1. bare monoclinic HfO2(001), surface Hf atom (bonded to 6 O, and to O of the adsorbate; 1.2 Å below the adsorbate-free surface's top heavy atom) beside intact adsorbed CoCp(CO)2, coverage 0.95 per nm²: r2SCAN on r2SCAN+rVV10 geometries (remark: the surface is metastable, as it has a lower form; a bond of the surface opens) ground-state Bader charge of Hf 2.58 e
2. hafnon (HfSiO4), Y–vacancy complex (Y_Hf–Vac_O), charge -1, atom: Hf with 7 O at 2.09 to 2.26 Å, 2.3 Å from the defect: r2SCAN ground-state Bader charge of Hf 2.64 e, Hf Bader charge variation ΔQ with respect to the perfect lattice -0.10 e